First-principles data

When Mg2HBO4 in Imm2 is calculated with a learned potential, on a structure that the potential relaxed and DFT didn't, the volume after relaxation with a machine-learning interatomic potential instead of DFT is 13.75 A^3/atom, the energy of formation ΔE$_f$ from a machine-learned interatomic potential at the geometry optimized with that potential rather than DFT is -2.608 eV/atom and the machine-learned force field energy above the hull of competing phases (MLFF-optimised geometry, not optimised by DFT) is 89 meV per atom.